Computed values

α-cristobalite SiO2(101) with 4.9 single silanols per nm², band of the symmetric In-C stretch of CH3 bonded to In (one mode per cell) at the reacting site after the step O-SiMe3* + InMe3 → O-InMe2* + SiMe4 (earlier: SiMe3(NMe2) binds at O-H and loses NMe2 as HNMe2), 1.6 nm² cell
functional: rev-vdW-DF2
remark: not checked against measurements; the product may have lower forms; less sure, as it couples to atoms that were held
per-cell infrared absorption intensity for light polarized normal to the surface: 3.6 km/mol